First-principles data

According to r²SCAN+rVV10, an unsupported (001) nanosheet comprising 6 cationic layers of t-ZrO2 (P42/nmc) (indexed on a 3.6 × 3.6 × 5.2 Å cell, with 1 × (3 O replaced by 2 N) on each face per 26 Å² cell) (remark: not checked against measurements; it may have no barrier to the lower form; only metastable) has a separation of cation layers 1 and 2 (layer 1 outermost, mean of the two faces) of 2.349 Å, a separation of cation layers 2 and 3 (layer 1 outermost, mean of the two faces) of 2.603 Å and a separation of cation layers 3 and 4 (layer 1 outermost, mean of the two faces) of 2.599 Å.
According to r²SCAN+rVV10, a free-standing (001) slab of nonpolar orthorhombic (Pbcn) Hf0.5Zr0.5O2 with 6 cation layers (indexed on a 5.0 × 5.7 × 5.2 Å cell, Hf and Zr in alternate planes, with 1 H2O taken up on each face per 28 Å² cell) (remark: not checked against measurements) has a separation of cation layers 1 and 2 (layer 1 outermost, mean of the two faces) of 2.630 Å, a separation of cation layers 2 and 3 (layer 1 outermost, mean of the two faces) of 2.604 Å and a separation of cation layers 3 and 4 (layer 1 outermost, mean of the two faces) of 2.606 Å.